First-principles data

We ran G0W0@ωB97X-D3(BJ)//ωB97X-D3(BJ) on gaseous La(SMe)3 (name: tris(methanethiolato)lanthanum) (remark: not checked against measurements) and found that its binding energy of occupied level 7 (counted from the highest, with levels of like energy grouped) is 23.6 eV, its binding energy of occupied level 8 (counted from the highest, with levels of like energy grouped) is 23.9 eV, its binding energy of occupied level 9 (counted from the highest, with levels of like energy grouped) is 26.0 eV and its binding energy of occupied level 10 (counted from the highest, with levels of like energy grouped) is 26.1 eV.
We ran G0W0@ωB97X-D3(BJ)//ωB97X-D3(BJ) on gaseous CFClBr (name: bromochlorofluoromethyl radical) (remark: not checked against measurements) and found that its binding energy of occupied level 7 (counted from the highest, with levels of like energy grouped) is 14.3 eV, its binding energy of occupied level 8 (counted from the highest, with levels of like energy grouped) is 17.0 eV, its binding energy of occupied level 9 (counted from the highest, with levels of like energy grouped) is 17.8 eV, its binding energy of occupied level 10 (counted from the highest, with levels of like energy grouped) is 18.0 eV, its binding energy of occupied level 11 (counted from the highest, with levels of like energy grouped) is 18.2 eV and its binding energy of occupied level 12 (counted from the highest, with levels of like energy grouped) is 21.3 eV.
We ran G0W0@ωB97X-D3(BJ)//ωB97X-D3(BJ) on gaseous MoOCl (name: chlorooxomolybdenum) (remark: not checked against measurements) and found that its binding energy of occupied level 7 (counted from the highest, with levels of like energy grouped) is 12.7 eV, its binding energy of occupied level 8 (counted from the highest, with levels of like energy grouped) is 13.7 eV, its binding energy of occupied level 9 (counted from the highest, with levels of like energy grouped) is 13.9 eV, its binding energy of occupied level 10 (counted from the highest, with levels of like energy grouped) is 14.1 eV, its binding energy of occupied level 11 (counted from the highest, with levels of like energy grouped) is 14.6 eV and its binding energy of occupied level 12 (counted from the highest, with levels of like energy grouped) is 24.6 eV.
When gaseous Ti(OtBu)2 (name: bis(tert-butoxo)titanium) is calculated with G0W0@ωB97X-D3(BJ)//ωB97X-D3(BJ) (remark: not checked against measurements), the binding energy of occupied level 7 (counted from the highest, with levels of like energy grouped) is 13.0 eV, the binding energy of occupied level 8 (counted from the highest, with levels of like energy grouped) is 13.4 eV, the binding energy of occupied level 9 (counted from the highest, with levels of like energy grouped) is 13.9 eV, the binding energy of occupied level 10 (counted from the highest, with levels of like energy grouped) is 15.3 eV, the binding energy of occupied level 11 (counted from the highest, with levels of like energy grouped) is 15.5 eV and the binding energy of occupied level 12 (counted from the highest, with levels of like energy grouped) is 15.9 eV.
We ran G0W0@ωB97X-D3(BJ)//ωB97X-D3(BJ) on gaseous W(OH)2 (name: dihydroxotungsten) (remark: not checked against measurements; a ground state's spin is unsure) and found that its binding energy of occupied level 7 (counted from the highest, with levels of like energy grouped) is 19.5 eV, its binding energy of occupied level 8 (counted from the highest, with levels of like energy grouped) is 30.7 eV and its binding energy of occupied level 9 (counted from the highest, with levels of like energy grouped) is 31.4 eV.
When gaseous NbEtF4 (name: ethyltetrafluoroniobium) is calculated with G0W0@ωB97X-D3(BJ)//ωB97X-D3(BJ) (remark: not checked against measurements), the binding energy of occupied level 7 (counted from the highest, with levels of like energy grouped) is 15.7 eV, the binding energy of occupied level 8 (counted from the highest, with levels of like energy grouped) is 15.8 eV, the binding energy of occupied level 9 (counted from the highest, with levels of like energy grouped) is 16.6 eV, the binding energy of occupied level 10 (counted from the highest, with levels of like energy grouped) is 16.8 eV, the binding energy of occupied level 11 (counted from the highest, with levels of like energy grouped) is 16.9 eV and the binding energy of occupied level 12 (counted from the highest, with levels of like energy grouped) is 17.4 eV.
We ran G0W0@ωB97X-D3(BJ)//ωB97X-D3(BJ) on gaseous Rh(iPr-amd) (name: (N,N'-diisopropylacetamidinato)rhodium) (remark: not checked against measurements; a ground state's spin is unsure; spin-contaminated) and found that its binding energy of occupied level 7 (counted from the highest, with levels of like energy grouped) is 10.1 eV, its binding energy of occupied level 8 (counted from the highest, with levels of like energy grouped) is 10.9 eV, its binding energy of occupied level 9 (counted from the highest, with levels of like energy grouped) is 11.0 eV, its binding energy of occupied level 10 (counted from the highest, with levels of like energy grouped) is 11.2 eV, its binding energy of occupied level 11 (counted from the highest, with levels of like energy grouped) is 12.1 eV and its binding energy of occupied level 12 (counted from the highest, with levels of like energy grouped) is 12.4 eV.
We ran G0W0@ωB97X-D3(BJ)//ωB97X-D3(BJ) on gaseous [CuBr]2 (name: copper monobromide dimer) (remark: not checked against measurements) and found that its binding energy of occupied level 7 (counted from the highest, with levels of like energy grouped) is 10.4 eV, its binding energy of occupied level 8 (counted from the highest, with levels of like energy grouped) is 11.0 eV, its binding energy of occupied level 9 (counted from the highest, with levels of like energy grouped) is 11.1 eV, its binding energy of occupied level 10 (counted from the highest, with levels of like energy grouped) is 11.5 eV, its binding energy of occupied level 11 (counted from the highest, with levels of like energy grouped) is 12.2 eV and its binding energy of occupied level 12 (counted from the highest, with levels of like energy grouped) is 12.5 eV.
We ran G0W0@ωB97X-D3(BJ)//ωB97X-D3(BJ) on gaseous ReO2Cl2 (name: dichlorodioxorhenium) (remark: not checked against measurements) and found that its binding energy of occupied level 7 (counted from the highest, with levels of like energy grouped) is 13.3 eV, its binding energy of occupied level 8 (counted from the highest, with levels of like energy grouped) is 13.4 eV, its binding energy of occupied level 9 (counted from the highest, with levels of like energy grouped) is 14.4 eV, its binding energy of occupied level 10 (counted from the highest, with levels of like energy grouped) is 14.8 eV, its binding energy of occupied level 11 (counted from the highest, with levels of like energy grouped) is 14.9 eV and its binding energy of occupied level 12 (counted from the highest, with levels of like energy grouped) is 15.1 eV.
When gaseous AlCl(NHtBu) (name: (tert-butylamido)chloroaluminium) is calculated with G0W0@ωB97X-D3(BJ)//ωB97X-D3(BJ) (remark: not checked against measurements), the binding energy of occupied level 7 (counted from the highest, with levels of like energy grouped) is 12.7 eV, the binding energy of occupied level 8 (counted from the highest, with levels of like energy grouped) is 13.4 eV, the binding energy of occupied level 9 (counted from the highest, with levels of like energy grouped) is 13.5 eV, the binding energy of occupied level 10 (counted from the highest, with levels of like energy grouped) is 13.8 eV, the binding energy of occupied level 11 (counted from the highest, with levels of like energy grouped) is 14.1 eV and the binding energy of occupied level 12 (counted from the highest, with levels of like energy grouped) is 14.7 eV.
When gaseous 2-C4F6 (name: hexafluoro-2-butyne) is calculated with G0W0@ωB97X-D3(BJ)//ωB97X-D3(BJ) (remark: not checked against measurements), the binding energy of occupied level 7 (counted from the highest, with levels of like energy grouped) is 21.1 eV, the binding energy of occupied level 8 (counted from the highest, with levels of like energy grouped) is 21.2 eV, the binding energy of occupied level 9 (counted from the highest, with levels of like energy grouped) is 22.1 eV, the binding energy of occupied level 10 (counted from the highest, with levels of like energy grouped) is 24.2 eV, the binding energy of occupied level 11 (counted from the highest, with levels of like energy grouped) is 25.5 eV and the binding energy of occupied level 12 (counted from the highest, with levels of like energy grouped) is 27.0 eV.
We ran G0W0@ωB97X-D3(BJ)//ωB97X-D3(BJ) on gaseous TiF2(NMe2)2 (name: bis(dimethylamido)difluorotitanium) (remark: not checked against measurements) and found that its binding energy of occupied level 7 (counted from the highest, with levels of like energy grouped) is 13.8 eV, its binding energy of occupied level 8 (counted from the highest, with levels of like energy grouped) is 14.0 eV, its binding energy of occupied level 9 (counted from the highest, with levels of like energy grouped) is 14.2 eV, its binding energy of occupied level 10 (counted from the highest, with levels of like energy grouped) is 14.2 eV, its binding energy of occupied level 11 (counted from the highest, with levels of like energy grouped) is 14.3 eV and its binding energy of occupied level 12 (counted from the highest, with levels of like energy grouped) is 14.6 eV.
When gaseous SiI(OMe) (name: iodo(methoxo)silicon) is calculated with G0W0@ωB97X-D3(BJ)//ωB97X-D3(BJ) (remark: not checked against measurements), the binding energy of occupied level 7 (counted from the highest, with levels of like energy grouped) is 20.9 eV, the binding energy of occupied level 8 (counted from the highest, with levels of like energy grouped) is 23.3 eV and the binding energy of occupied level 9 (counted from the highest, with levels of like energy grouped) is 31.9 eV.
We ran G0W0@ωB97X-D3(BJ)//ωB97X-D3(BJ) on gaseous TiCl3(NEtMe) (name: trichloro(ethylmethylamido)titanium) (remark: not checked against measurements) and found that its binding energy of occupied level 7 (counted from the highest, with levels of like energy grouped) is 13.2 eV, its binding energy of occupied level 8 (counted from the highest, with levels of like energy grouped) is 13.4 eV, its binding energy of occupied level 9 (counted from the highest, with levels of like energy grouped) is 13.9 eV, its binding energy of occupied level 10 (counted from the highest, with levels of like energy grouped) is 14.7 eV, its binding energy of occupied level 11 (counted from the highest, with levels of like energy grouped) is 15.0 eV and its binding energy of occupied level 12 (counted from the highest, with levels of like energy grouped) is 15.7 eV.
We ran G0W0@ωB97X-D3(BJ)//ωB97X-D3(BJ) on gaseous SiHClBr (name: bromochlorosilyl radical) (remark: not checked against measurements) and found that its binding energy of occupied level 7 (counted from the highest, with levels of like energy grouped) is 13.8 eV, its binding energy of occupied level 8 (counted from the highest, with levels of like energy grouped) is 14.1 eV, its binding energy of occupied level 9 (counted from the highest, with levels of like energy grouped) is 14.4 eV, its binding energy of occupied level 10 (counted from the highest, with levels of like energy grouped) is 17.4 eV, its binding energy of occupied level 11 (counted from the highest, with levels of like energy grouped) is 17.9 eV and its binding energy of occupied level 12 (counted from the highest, with levels of like energy grouped) is 24.6 eV.
We ran G0W0@ωB97X-D3(BJ)//ωB97X-D3(BJ) on gaseous CH2(SiH3)2 (name: 1,3-disilapropane) and found that its binding energy of occupied level 7 (counted from the highest, with levels of like energy grouped) is 17.6 eV and its binding energy of occupied level 8 (counted from the highest, with levels of like energy grouped) is 18.0 eV.
When gaseous allyl (name: allyl radical) is calculated with G0W0@ωB97X-D3(BJ)//ωB97X-D3(BJ) (remark: not checked against measurements), the binding energy of occupied level 7 (counted from the highest, with levels of like energy grouped) is 16.5 eV, the binding energy of occupied level 8 (counted from the highest, with levels of like energy grouped) is 18.8 eV, the binding energy of occupied level 9 (counted from the highest, with levels of like energy grouped) is 21.6 eV, the binding energy of occupied level 10 (counted from the highest, with levels of like energy grouped) is 22.4 eV and the binding energy of occupied level 11 (counted from the highest, with levels of like energy grouped) is 25.2 eV.
We ran G0W0@ωB97X-D3(BJ)//ωB97X-D3(BJ) on gaseous Zn(dmae) (name: (2-dimethylaminoethoxo)zinc) (remark: not checked against measurements) and found that its binding energy of occupied level 7 (counted from the highest, with levels of like energy grouped) is 12.9 eV, its binding energy of occupied level 8 (counted from the highest, with levels of like energy grouped) is 13.1 eV, its binding energy of occupied level 9 (counted from the highest, with levels of like energy grouped) is 13.4 eV, its binding energy of occupied level 10 (counted from the highest, with levels of like energy grouped) is 14.0 eV, its binding energy of occupied level 11 (counted from the highest, with levels of like energy grouped) is 14.5 eV and its binding energy of occupied level 12 (counted from the highest, with levels of like energy grouped) is 14.7 eV.
When gaseous Ru(CO)4(N2) (name: tetracarbonyl(dinitrogen)ruthenium) is calculated with G0W0@ωB97X-D3(BJ)//ωB97X-D3(BJ) (remark: not checked against measurements), the binding energy of occupied level 7 (counted from the highest, with levels of like energy grouped) is 17.4 eV, the binding energy of occupied level 8 (counted from the highest, with levels of like energy grouped) is 18.9 eV, the binding energy of occupied level 9 (counted from the highest, with levels of like energy grouped) is 19.2 eV, the binding energy of occupied level 10 (counted from the highest, with levels of like energy grouped) is 20.7 eV, the binding energy of occupied level 11 (counted from the highest, with levels of like energy grouped) is 34.9 eV and the binding energy of occupied level 12 (counted from the highest, with levels of like energy grouped) is 35.5 eV.
When gaseous CHF2I (name: difluoroiodomethane) is calculated with G0W0@ωB97X-D3(BJ)//ωB97X-D3(BJ), the binding energy of occupied level 7 (counted from the highest, with levels of like energy grouped) is 18.0 eV, the binding energy of occupied level 8 (counted from the highest, with levels of like energy grouped) is 19.6 eV and the binding energy of occupied level 9 (counted from the highest, with levels of like energy grouped) is 19.8 eV.
We ran G0W0@ωB97X-D3(BJ)//ωB97X-D3(BJ) on gaseous Zn(SiMe3) (name: (trimethylsilyl)zinc) (remark: not checked against measurements) and found that its binding energy of occupied level 7 (counted from the highest, with levels of like energy grouped) is 15.2 eV, its binding energy of occupied level 8 (counted from the highest, with levels of like energy grouped) is 15.5 eV, its binding energy of occupied level 9 (counted from the highest, with levels of like energy grouped) is 16.2 eV, its binding energy of occupied level 10 (counted from the highest, with levels of like energy grouped) is 16.2 eV, its binding energy of occupied level 11 (counted from the highest, with levels of like energy grouped) is 16.3 eV and its binding energy of occupied level 12 (counted from the highest, with levels of like energy grouped) is 22.0 eV.
We ran G0W0@ωB97X-D3(BJ)//ωB97X-D3(BJ) on gaseous TaF(OH) (name: fluoro(hydroxo)tantalum) (remark: not checked against measurements; a ground state's spin is unsure) and found that its binding energy of occupied level 7 (counted from the highest, with levels of like energy grouped) is 30.7 eV and its binding energy of occupied level 8 (counted from the highest, with levels of like energy grouped) is 35.1 eV.
We ran G0W0@ωB97X-D3(BJ)//ωB97X-D3(BJ) on gaseous Pd(OAc) (name: (acetato)palladium) (remark: not checked against measurements) and found that its binding energy of occupied level 7 (counted from the highest, with levels of like energy grouped) is 10.5 eV, its binding energy of occupied level 8 (counted from the highest, with levels of like energy grouped) is 10.6 eV, its binding energy of occupied level 9 (counted from the highest, with levels of like energy grouped) is 10.9 eV, its binding energy of occupied level 10 (counted from the highest, with levels of like energy grouped) is 11.3 eV, its binding energy of occupied level 11 (counted from the highest, with levels of like energy grouped) is 11.7 eV and its binding energy of occupied level 12 (counted from the highest, with levels of like energy grouped) is 12.1 eV.